Calculated properties

Task: estimate the r²SCAN result for the Si(i) defect in zinc blende SiGe (an ordered alloy, net spin 0 μB at charge +2 and 1 μB at charge +1) (remark: it has rearranged away from the named sites; one charge is never the lowest (negative U); this method missed its lab check).
Answer: transition level ε(+/2+) measured from the VBM 0.58 eV and transition level ε(+/2+) measured down from the CBM 0.19 eV

Task: estimate the one-shot HSE06 on r2SCAN+rVV10 orbitals and geometries result for a free-standing (101) film of 4 cation layers cut from anatase (I41/amd) TiO2 (2×1 cell, with 2 HF taken up on each face per 39 Å² cell) (remark: not checked against measurements; sensitive to the arrangement of H; the k-mesh can miss a band edge).
Answer: ionization energy averaged over both surfaces 8.60 eV

Task: estimate the r2SCAN-D4/SMD//B3LYP-D4 with no outer waters result for the aqueous conversion of [WO(O2)(OH)2(H2O)2] (distorted pentagonal bipyramidal, singlet, ligand bound by 2 O) to [WO(O2)(OH)2] (square pyramidal, singlet, ligand bound by 2 O) (balanced by liquid water; ligand, in any protonation state: peroxide) (remark: not checked against measurements).
Answer: change in standard Gibbs free energy at 25 °C 12.5 kJ mol⁻¹

Q: What does ωB97M(2)//PBE0-D3(BJ) give for the gas-phase reaction BH2N(C(CH3)(NCH(CH3)2))(CH(CH3)2) → CH3CH(CH3)NC(CH3)NC(CH3)CH3 + BH3 (remark: not checked against measurements)?
A: The Δ_rH(298 K) is 234.4 kJ mol⁻¹.

Task: estimate the r2SCAN+rVV10 result for a surface Mo atom (bonded to 2 O and 10 Mo, and to O of the adsorbate; 1.1 Å below the adsorbate-free surface's top heavy atom) beside reacted CF3COOH (split into C2F3O2 (on Mo) and H (on Mo)) on (110) surface of molybdenum with a 2×1 superstructure of oxygen in threefold hollows at half-monolayer coverage (coverage 0.89 per nm²) (remark: other products may be lower).
Answer: d_min(Mo–O) 2.03 angstrom, longest Mo-O bond distance 2.06 angstrom, minimum Mo–Mo bond length 2.66 angstrom, upper end of the Mo–Mo bond-length range 3.15 angstrom and surface–adsorbate Mo–O bond length 2.33 angstrom

Task: estimate the HSE06 on r2SCAN geometries result for an O atom (bonded to 2 In and 1 Ga; 2.67 Å from the defect) at interstitial H (charge -1; as a hydroxyl; nearest metals Ga at 2.3 Å, Ga at 2.8 Å, In at 3.3 Å, In at 3.3 Å and In at 3.6 Å) in a-InGaZnO4 cooled at a rate of 270 × 10¹² K/s (remark: such values missed their lab check; a learned potential made the glass; metals trap two of the electrons, and in HSE06 such forms are almost never as stable as charge +1).
Answer: C_Q (e²qQ/h) of ¹⁷O 2.90 MHz

Q: What does ωB97M-V//ωB97X-D3(BJ) give for the gas-phase dissociation MoO2Cl2(NMe3)⁻ → MoOCl2(NMe3)⁻ + O (remark: not checked against measurements; far from the other functionals)?
A: The ΔE_diss(0 K) is 6.48 eV.

Task: estimate the rev-vdW-DF2 result for outward diffusion of F at the Al/Ni-terminated NiAl(110) surface (1.4 F atoms/nm², from its most stable site 2.15 to 4.3 Å deep to that up to 2.15 Å deep) (remark: not checked against measurements).
Answer: overall energy barrier without zero-point correction 0.22 eV, zero-point energy (ZPE) contribution to the activation barrier -0.01 eV and pre-exponential factor at 300 °C 5.2e+12 s⁻¹